Within PBE0-D3(BJ), gaseous [Ca(OtBu)2]2 is found to have a r$_{min}$(Ca–O), centre to ligand of 2.040 Å, an upper end of the range of central Ca to ligand O distances of 2.341 Å, an IAO charge on the central Ca of 1.80 e, a q$_{Bader}$(Ca), central atom of 1.61 e and a d(M···M), M = central atom of 2.986 Å.